Calculated properties

Within r²SCAN, MgPt3O6 (space group Cmmm) is found to have a bulk elastic modulus of 211 GPa.
LiGaC (space group F-43m) was studied in PET-OMat-S (machine-learned potential), where its bulk elastic modulus equals 117 GPa.
Within r²SCAN, InGaPoSe2 (space group Cc) is found to have a bulk elastic modulus of 20 GPa.
SrNiZnGe2 (space group I4mm) was studied in MACE-MPA-0 (machine-learned potential), where its bulk elastic modulus equals 68 GPa.
Cd3ZnSeTe3 (space group Pmm2) was studied in PBEsol, where its bulk elastic modulus equals 46 GPa.
Al2S2IBr (space group Cm) was studied in rev-vdW-DF2, where its bulk elastic modulus equals 15 GPa.
Within HSE06, Ti3In5 (space group Pmmm) is found to have a bulk elastic modulus of 95 GPa.
MgTi2Rh3 (space group P4/mmm) was studied in PET-OMat-S (machine-learned potential), where its bulk elastic modulus equals 140 GPa.
Within SevenNet-0 (machine-learned potential), Sr4As (space group Pm-3m) is found to have a bulk elastic modulus of 23 GPa.
Within PBEsol, Al4P2AsSb (space group P3m1) is found to have a bulk elastic modulus of 72 GPa.
Ta2WSi6 (space group C222) was studied in PBEsol, where its bulk elastic modulus equals 208 GPa.
Ni2MnCu (space group C2/c) was studied in PBEsol (remark: not the ground state), where its bulk elastic modulus equals 177 GPa.